DFT results

B2GP-PLYP-D3(BJ)//ωB97X-D3(BJ) run on electron-impact ion-pair formation from gas-phase HfHCl3 giving HfHCl2⁺ and Cl⁻ (remark: not checked against measurements) finished: E_th (thermochemical, 0 K) = 9.48 eV
HSE06 + Boltzmann transport with a constant mean free path run on Pd5Pb3 (space group #15), r2SCAN structure, axes c < b < a (remark: the same calculation in r2SCAN missed its lab check) finished: direction-averaged initial slope dρ_H/dB of the ordinary Hall resistivity at 295 K (negative if electron-like) = -0.349 ×10⁻¹⁰ m³/C
r²SCAN+rVV10 run on a-SiN:H with 20 at.% H (Si44N62H26 model), one Ne atom, at one cell's bottleneck, in a ring of 9 Si and 9 N atoms, centred 1.67 Å from the nearest atom of the undisturbed glass, closest contact Ne to H 2.04 Å (remark: not checked against measurements; the glass is a bond-switching model) finished: activation energy of permeability (peak of the lowest-barrier path across the glass, gas-phase reference) = 0.48 eV, diffusion barrier (highest point on the lowest-barrier path through the glass, relative to the lowest-energy site) = 0.62 eV, permeation-barrier zero-point correction ΔE_ZPE = 0.03 eV
transition-state theory on r²SCAN+rVV10 run on silicon (100) surface, 2×1 dimer reconstruction, with one hydrogen atom on each dimer atom, ethanol adsorbed, 1.18 nm² cell (remark: not checked against measurements) finished: log10 of the molecular desorption rate constant in s⁻¹ at 150 °C = 12.8
B3LYP-D4/C-PCM run on the transition state in the aqueous cleavage of the Si-H bond of Si(SiH3)(SnH3)(OH)-H (a cluster model of SiGeSn) by HF2⁻, 3 further explicit waters, etchant at 1 mol/L, direct path with no adduct; at this point: Si-F forms, Si-H breaks and 3 H transfers finished: r(Si–H_leaving) = 2.053 Å, abs(ν_imag) = 774 cm-1, Si···F distance for the bond being formed = 1.722 Å, angle between the incoming and leaving groups at the reaction center = 176 degrees
HSE06 on r²SCAN geometries run on amorphous Ga-Zn oxide (Ga:Zn = 5:1), O vacancy (charge +1; the missing O was bonded to 3 Ga; nearest metals Ga at 1.8 Å, Ga at 1.9 Å, Ga at 2.9 Å, Zn at 3.7 Å and Ga at 3.7 Å) (remark: not checked against measurements; a learned potential made the glass; this form is never the stable one in HSE06) finished: standard deviation of the full EPR spectrum due to In, Ga and H hyperfine splittings = 127.0 mT, standard deviation σ of the entire In, Ga and H hyperfine pattern in ESR after removing the nucleus with the largest contribution = 12.0 mT, spin participation number divided by the number of atoms in the cell (N ≈ 170) = 0.024
a collision-limit estimate on r²SCAN-D4//PBE0-D3(BJ) run on the gas-phase reaction Hf(NMe2)3(OtBu) → Hf(NMe2)3 + OtBu (remark: not checked against measurements) finished: upper-bound log10 k(p→∞) at 200 °C, with k in s⁻¹ = -35.1, upper-bound log10 k(p→∞) at 300 °C, with k in s⁻¹ = -25.6, upper-bound log10 k(p→∞) at 400 °C, with k in s⁻¹ = -18.9
LC-ωPBE-D3(BJ)/SMD//B3LYP-D4 run on oxidative attack of aqueous HO2⁻ on the Ge–Si bond of the GeH2(SiH3)–SiH3 cluster model of SiGe, 6 further explicit waters, etchant at 1 mol/L, multistep oxidation (remark: this method missed its lab check; ωB97M-V's barriers for Ge and SiGe are far above those from measured etch rates) finished: free energy of activation ΔG_act (25 °C, max. rise from reactants or any prior minimum) = 81.1 kJ mol⁻¹, log10 of the pseudo-first-order Eyring rate constant per bond in s⁻¹ at 25 °C and 1 mol/L etchant = -1.4
r2SCAN meta-GGA run on amorphous oxide with a metal composition of In:Ga:Zn = 1:2:1, O atom (bonded to 1 Ga and 2 Zn; 2.84 Å from the defect) at an O vacancy (charge 0; the missing O was bonded to 3 Ga; nearest metals Ga at 1.5 Å, Ga at 1.7 Å, Ga at 2.6 Å, Ga at 3.4 Å and Zn at 3.4 Å) (remark: not checked against measurements; a learned potential made the glass; with the core hole its sign may differ) finished: ΔE_B(O 1s, initial state) with respect to the pristine-film O average = -0.40 eV, initial-state O 1s core-level binding energy shift relative to the same atom in the defect-free structure = 0.15 eV
r²SCAN-D4//ωB97X-D3(BJ) run on the gas-phase dissociative electron attachment e⁻ + Ru(C2Me2)(CO)4 → Ru(C2Me2)(CO)3⁻ + CO, C2Me2: 2-butyne (remark: not checked against measurements) finished: E_th (thermochemical, 0 K) = -0.44 eV
CCSD(T)//ωB97X-D3(BJ) run on gas-phase dissociative ionization e⁻ + SeMe(NHMe) → SeMe + NHMe⁺ (rearranged) + 2 e⁻ (remark: not checked against measurements) finished: E_th (thermochemical, 0 K) = 8.20 eV
harmonic transition-state theory on optB88-vdW//rev-vdW-DF2 run on surface reaction RuO(chd)(ads) → RuO(ads) + chd(ads) on Ru(10-11), chd: 1,3-cyclohexadiene (remark: the same calculation in rev-vdW-DF2 missed its lab check on barriers; the path may rise further; only an estimate, as no saddle converged) finished: base-10 logarithm of the forward reaction rate constant in s⁻¹ at 200 °C = 1.6, base-10 logarithm of the forward reaction rate constant in s⁻¹ at 300 °C = 3.6, base-10 logarithm of the forward reaction rate constant in s⁻¹ at 400 °C = 5.0, log10(k_rev/s⁻¹) at 300 °C, per site at unit coverages = 3.8
DFT (PBEsol) run on h-BN-like Al0.83Sc0.17N with 16.7% La substitution on the cation sublattice, layers constrained to be planar, stress-free, one quasi-random Al32Sc8La8N48 cell (remark: not checked against measurements) finished: energy relative to the wurtzite phase = 173.2 meV per formula unit
r²SCAN+rVV10 run on dicobalt hexacarbonyl tert-butylacetylene adsorbed on Si0.5Ge0.5(100)-(2×1), with one H on each dimer atom, coverage 0.41 per nm², intact (remark: one random arrangement of the alloy) finished: E_def,surf = 0.01 eV, energy cost of distorting the adsorbate from its free geometry to its adsorbed geometry = 0.01 eV, adsorbate-surface interaction energy relative to the deformed fragments = -0.64 eV, nonlocal dispersion component of E_ads = -0.52 eV
rev-vdW-DF2 run on surface step cyclo[C(CH2CH3)(SiI2)CHCHCHCH]* → cyclo[C(CH2CH3)(SiI)CHCHCHCH]* + I* on the Ru/Si-terminated CsCl-type RuSi(110) surface finished: Si-I separation at the saddle point for the dissociating bond = 3.05 Å, magnitude of the TS imaginary frequency with the slab atoms held fixed = 26 cm-1, net Bader charge on the adsorbate in the activated complex = -0.27 e, ZPE difference between transition state and initial state = -0.01 eV
B2GP-PLYP-D3(BJ)//ωB97X-D3(BJ) run on gas-phase dissociative ionization e⁻ + BH2(OiPr) → BH2⁺ + OiPr + 2 e⁻ (remark: not checked against measurements) finished: E_th (thermochemical, 0 K) = 14.25 eV
r²SCAN+rVV10 run on HF adsorbate on the clean (111) surface of iridium, coverage 0.98 per nm², intact finished: sum of the net atomic Bader charges over the adsorbate = -0.03 e, adsorbate-induced work function change = 0.07 eV
r²SCAN-D4//ωB97X-D3(BJ) run on gas-phase dissociative ionization e⁻ + GeH2Et2 → GeH2Et⁺ + C2H5 + 2 e⁻ (remark: not checked against measurements) finished: E_th (thermochemical, 0 K) = 10.21 eV
ωB97X-D3(BJ) run on gaseous S(O)H2⁺, doublet, cation of: dihydridooxosulfur finished: zero-point vibrational energy (ZPVE) = 0.560 eV
HSE06 on r²SCAN geometries run on amorphous oxide with a metal composition of In:Ga:Zn = 5:1:6, H atom (neighbours Ga at 1.62 Å (which has 3 O), Zn at 1.88 Å (3 O); nearest O at 2.71 and 2.88 Å) at an O vacancy holding one H (charge -1; as H on metal; the missing O was bonded to 1 In, 1 Ga and 1 Zn; nearest metals Ga at 1.8 Å, Zn at 2.1 Å, In at 2.7 Å, In at 3.0 Å and Zn at 3.0 Å) (remark: such values missed their lab check, which had only other elements; a learned potential made the glass; it may ionize in a larger cell; metals trap two of the electrons, and in HSE06 such forms are almost never as stable as charge +1; includes a lasting rearrangement of the glass) finished: ²H quadrupolar coupling constant (C_Q) = 0.068 MHz, η_Q = 0.28
DD-r²SCAN run on ferroelectric orthorhombic HfO2, Ta-on-Hf substitution, net spin 0 μB at charge -3 and 1 μB at charge -4 (remark: such values missed their lab check) finished: structural relaxation energy of the q = -3 state from the atomic positions of the q = -4 state = 1.30 eV, Huang–Rhys factor in charge state -3, starting from the geometry of charge state -4 = 61, effective phonon energy ħΩ in charge state -3, along the -3/-4 configuration coordinate = 18 meV, structural relaxation energy of the q = -4 state from the atomic positions of the q = -3 state = 0.98 eV, Huang–Rhys factor in charge state -4, starting from the geometry of charge state -3 = 52, effective phonon energy ħΩ in charge state -4, along the -3/-4 configuration coordinate = 14 meV
DD-PBE0 on HSE06 geometries run on beta-Si3N4, Y-on-Si substitution, charge 0, spin 1/2, about Cs symmetry, nucleus: Si with 4 N at 1.65 to 1.78 Å, 3.72 Å from the atom with the most spin, mean of 2 alike (remark: the isotropic part lacks core polarization) finished: isotropic hyperfine interaction with the ²⁹Si nucleus = 3.57 MHz, A_dip(²⁹Si) (A∥ = A_iso + 2A_dip) = -0.20 MHz
transition-state theory on rev-vdW-DF2//r²SCAN+rVV10 run on bare Mo(110), reaction MoOCl4 → MoOCl3* + Cl* at a full inhibitor layer of ethanol (bound by EtOH → C2H5O* + ½ H2; 5.9 per nm²), less one molecule per cell,, 1.54 nm² cell, gas at 10 Pa (remark: not checked against measurements; an upper limit; other bonds change too; the adsorbed precursor is ionized, so this holds only at about one per cell; the inhibitors move aside, over an unknown barrier; the reference layer relaxed to a lower form; with estimated vibrations) finished: lg(r_net / s⁻¹) per site, competing pathways excluded, T = 250 °C = 4.2, lg(r_net / s⁻¹) per site, competing pathways excluded, T = 400 °C = 4.1, lg(r_net / s⁻¹) per site, competing pathways excluded, T = 550 °C = 4.1
PBE0-D3(BJ)//ωB97X-D3(BJ) run on gas-phase dissociative electron attachment e⁻ + Ta(O)Me → TaO⁻ + CH3 (remark: not checked against measurements) finished: E_th (thermochemical, 0 K) = 1.81 eV